We ran B3LYP-D4/C-PCM on the first transition state in the aqueous cleavage of the Si-N bond of Si(OH)F2-NHSiH3 (a cluster model of silicon nitride) by F⁻ (3 further explicit waters, etchant at 1 mol/L, associative path; at this point: Si-O forms and 2 H transfers) and found that its r(Si–N_leaving) is 1.739 Å, its absolute value of the imaginary frequency is 446 cm-1, its forming Si–O bond distance is 1.845 Å and its angle of the bond being formed to the leaving-group bond is 88 °.

We ran HSE06 hybrid DFT on Cl on the S site (ClS) in ordered GeSe$_{0.75}$S$_{0.25}$ in P-1, no. 2 (chemically ordered alloy) (remark: a further charge may be stable; this method missed its lab check) and found that its highest thermodynamically stable charge state is 1 e and its lower end of the stable charge-state range is 0.00 e.

When the reaction MoCl5 → MoCl4* + Cl* at a full inhibitor layer of bis(dimethylamino)dimethylsilane (bound by SiMe2(NMe2)2 + 2 H* → SiC4H13N* + C2H7N; 2.0 per nm²), less one molecule per cell, on amorphous WO$_3$ with an OH density of 4.1 nm⁻², as a model of native W oxide (1.46 nm² of surface per supercell) is calculated with rev-vdW-DF2//r2SCAN+rVV10 (remark: not checked against measurements; an unconfirmed saddle; one patch of a glass that a learned potential made), the transition-state level, with the zero of energy at the separated reactants is -0.68 eV, the E$_a$ from the adsorbed state is 0.92 eV and the ΔE$_{TS}$ = E$_{TS}$(with inhibitor) − E$_{TS}$(without inhibitor), best site on each surface is -0.13 eV.

When an uncharged 180° domain wall in an NbOI2-type monolayer of NbOCl2 (started within a pair of chains, two walls per 4 cells) is calculated with r2SCAN+rVV10 (remark: not checked against measurements; the wall may be at a saddle, and functionals differ widely), the DW energy E$_{DW}$ (negative if the striped state is preferred) is 1.05 meV/Å, the wall width (from the steepest gradient between rows) is 3.0 Å and the peak polar displacement between the walls normalised to that of the uniformly polarised layer is 1.

When the isolated neutral Fe–Rh diatomic system (state: lowest found, energy reference: free atoms) is calculated with scalar-relativistic r2SCAN (remark: not checked against measurements), the interatomic potential at 0.6 Å is 1005.3 eV, the interatomic potential at 0.7 Å is 542.1 eV, the interatomic potential at 0.8 Å is 305.8 eV, the interatomic potential at 0.9 Å is 179.2 eV, the interatomic potential at 1 Å is 106.6 eV and the interatomic potential at 1.1 Å is 63.13 eV.

When the reaction HCl(g) → HCl(surface, split or whole) on (010) surface of β-Ga$_2$O$_3$, hydroxylated with 5.8 terminal and 5.8 bridging OH groups per nm², following adsorption of 5.8 HCl per nm² (periodic surface cell, 1.37 nm² in area) is calculated with RPBE//r2SCAN+rVV10 (remark: not checked against measurements; a rebuilt layer, which a real surface needn't reach), the integral reaction energy at this coverage, averaged from zero coverage is -0.67 eV and the mean reaction energy between 4.4 nm⁻² and this coverage is -1.28 eV.

We ran r2SCAN+rVV10 on SiH2(NMe2)2 adsorbed on fluorinated monoclinic HfO2(-111), with 18.3 F per nm² (undissociated, 0.76 molecules/nm²) (remark: not checked against measurements; the surface is metastable, as it has a lower form; a bond of the surface opens) and found that its adsorption energy (negative if bound) is -1.32 eV.

When aqueous Si–N bond cleavage in Si(NH$_2$)(OH)$_2$-N(SiH$_3$)$_2$ (Si3N4 cluster model) by H2O with the assistance of H$_3$PO$_4$ (1 M etchant, 3 more waters treated explicitly, associative channel) is calculated with ωB97M-V/SMD//B3LYP-D4 (remark: this method missed its lab check), the ΔE$_{elec}$ of the adduct intermediate Int3 vs. separated reactants is -98.0 kJ mol⁻¹, the ΔE$_{el}$(separated reactants → TS4, Si–N scission) is -85.8 kJ mol⁻¹ and the electronic energy change from the isolated reactants to the product complex is -97.6 kJ mol⁻¹.

When the bond-breaking step that turns adsorbed AlH$_2$Cl into adsorbed AlHCl plus hydrogen adatom on Al/Ir-terminated IrAl(110) is calculated with harmonic transition-state theory on r2SCAN+rVV10//rev-vdW-DF2 (remark: the same calculation in rev-vdW-DF2 missed its lab check on barriers; a bond is so stretched that an adsorbate may be little more than its pieces), the log10 of the forward rate coefficient in s⁻¹ at 200 °C is 13.0, the log10 of the forward rate coefficient in s⁻¹ at 300 °C is 13.1, the log10 of the forward rate coefficient in s⁻¹ at 400 °C is 13.1 and the log10 of the reverse rate constant in s⁻¹ at 300 °C, per site at unit coverages is 10.5.

When the loss of H⁺ from [VO$_2$F(OH)]⁻ to give [VO$_3$F]²⁻ in aqueous solution is calculated with r2SCAN-D4/SMD//B3LYP-D4 with no outer waters and a literature proton hydration energy (remark: the same calculation in ωB97M-V/SMD missed its lab check; the method's mean absolute error on like measurements is 4.0 log units), the negative base-10 logarithm of the acid dissociation constant at 25 °C is 13.4.

We ran ωB97X-D3(BJ) on gaseous InMe2(SH) (name: dimethyl(sulfanyl)indium) and found that its stockholder (Hirshfeld) charge on In is 0.58 e, its q$_{Hirshfeld}$ per Me ligand is -0.17 e and its net Hirshfeld charge on the hydrosulfide ligand is -0.24 e.

When full-Heusler InNi$_2$Sc (r2SCAN-optimized geometry) is calculated with r2SCAN + Boltzmann transport with a constant mean free path (remark: this method missed its lab check), the single-band carrier concentration at 295 K from the absolute value of the mean R$_H$ is 6.13 ×10²² cm⁻³ and the Hall mobility μ$_H$ at 295 K per nanometer of mean free path is 1.11 cm²/Vs.

We ran r2SCAN+rVV10 on perovskite SrTiO3 with 1 Hf for Ti in 4 formula units ((110) film clamped to the lattice of SrRuO3, space group P1, pseudocubic axes a ≤ b) (remark: not checked against measurements; for one orientation of the dopants; the cell is polar, so this may be a frozen ferroelectric's response; omits the quantum motion that keeps real SrTiO3 non-polar; includes local shifts around the defects) and found that its ionic polarization calculated from formal charges is 9.6 μC/cm2.

We ran HSE06 (relaxed in HSE06) on (N$_2$)_i in a-GaZnO (Ga:Zn = 1:2) (site next to a void, relaxing at q = 0 to an N$_2$ molecule with no N–metal bonds, Fermi level at the CBM, referenced to gas-phase N$_2$) (remark: a learned potential made the glass; not checked against measurements; without dispersion; one site in one model) and found that its charged-state formation energy (q = 0) is 0.24 eV.

When Ge on the Al site (GeAl) in α-aluminum oxide in R-3c, no. 167 (charge 0, spin 1/2, about C3 symmetry, nucleus: O with 4 Al at 1.84 to 1.99 Å, 4.18 Å from the atom with the most spin, mean of 3 alike) is calculated with r2SCAN on HSE06 geometries (remark: this charge is never the stable one), the ¹⁷O quadrupolar coupling constant C$_Q$ is 2.09 MHz and the atomic spin population (Voronoi partitioning) is 0.006 electrons.

When aqueous [LaF4(H2O)3]⁻ (pentagonal bipyramidal, singlet) is calculated with ωB97M-V/SMD//B3LYP-D4 with 12 explicit outer waters, the Σq_IAO(outer H2O) is -0.38 e.

We ran LAK on r2SCAN geometries on an O atom (bonded to 1 In and 2 Zn; to 1 In and 3 Zn without the defect; 2.75 Å from the defect) at interstitial H (charge -1; as H on metal; nearest metals Zn at 1.7 Å, In at 1.8 Å, Zn at 2.6 Å, Zn at 3.1 Å and Ga at 3.2 Å) in amorphous phase of In-Ga-Zn-O with 5:1:3 cation stoichiometry (remark: such values missed their lab check; a learned potential made the glass; usually not the lowest form at this charge) and found that its ¹⁷O QCC (C_Q) is 1.17 MHz.

We ran r2SCAN meta-GGA on an O vacancy with 2 Al in place of Hf and Zr beside it near the interface of orthorhombic Hf0.5Zr0.5O2(100) on amorphous SiO2 (offset 0.3 Å from interface no. 1 toward the interior of the orthorhombic Hf$_{0.5}$Zr$_{0.5}$O$_2$) (remark: one site in one model; the same calculation in HSE06 missed its lab check) and found that its Fermi energy, from the orthorhombic Hf$_{0.5}$Zr$_{0.5}$O$_2$ VBM, at which charge states +2 and 0 are equally stable is 0.72 eV and its Fermi energy, from the orthorhombic Hf$_{0.5}$Zr$_{0.5}$O$_2$ VBM, at which charge states 0 and -2 are equally stable is 3.69 eV.

When the gas-phase dissociative ionization e⁻ + MoCpH(CO)2 → MoH(CO)2 + Cp⁺ + 2 e⁻ is calculated with ωB97M-V//ωB97X-D3(BJ) (remark: not checked against measurements; a ground state's spin is unsure), the thermodynamic energy threshold E$_{thr}$ at 0 K is 12.67 eV.

We ran optB88-vdW//rev-vdW-DF2 on the surface reaction CCC_ads → C2_ads + C$_{ads}$ over Mo(111) (remark: the same calculation in rev-vdW-DF2 missed its lab check) and found that its barrier height from the adsorbed reactant to the transition state is 0.68 eV.

We ran HSE06 on r2SCAN+rVV10 geometries on Pca2₁ ZrO$_2$ with 6.25% Si on the cation sites (in-plane cell vectors of the polar phase's (001) plane scaled by -1% biaxial strain, own orientation of lowest energy, one special quasi-random Zr$_{30}$Si$_2$O$_{64}$ cell) (remark: not checked against measurements) and found that its energy of the highest filled state with respect to the polar Pca2_1 film's, with the anions as the alignment reference is 0.00 eV and its conduction band edge relative to that of the polar Pca21 film, with levels aligned at the anions is 0.00 eV.

When an ordered monolayer of the amine C18H39N (R-NH2 → RNH2*, R = octadecyl) on bare Cu(111) substrate (molecules packed at 4.55 per nm², 1 to a cell) is calculated with rev-vdW-DF2, the tail gauche bond count is 0 per cell, the average number of molecule–surface bonds is 1 per molecule and the adsorbate nitrogen to surface copper bond length is 2.19 Å.

When the reaction CH3C* → CH3* + C* on Si-terminated HfSi(210) (axes b < c < a) is calculated with harmonic transition-state theory on RPBE//rev-vdW-DF2 (remark: the surface itself rearranges), the log10 of the reverse rate constant in s⁻¹ at 300 °C, per site at unit coverages is 8.6.

When the reaction phenol → OPh* + H* (by O-H scission, opening one of the surface's Si-O bonds) on methylated amorphous SiO$_2$ as a model for SiOCH, with 2.8 Si–CH$_3$ nm⁻² and 1.4 OH nm⁻² (in-plane cell area 1.45 nm², pressure of the gas 10 Pa) is calculated with transition-state theory on rev-vdW-DF2//r2SCAN+rVV10 (remark: this method missed its lab check on sticking probabilities; one patch of a glass that a learned potential made; the product can fall back, so it assumes a further step that takes 1 s; the slab may have a lower form), the log10(r$_{net}$ / s⁻¹) per site at 150 °C, competing reactions neglected is -7.2, the log10(r$_{net}$ / s⁻¹) per site at 250 °C, competing reactions neglected is -8.4, the log10(r$_{net}$ / s⁻¹) per site at 350 °C, competing reactions neglected is -9.3 and the log10(r$_{net}$ / s⁻¹) per site at 450 °C, competing reactions neglected is -9.8.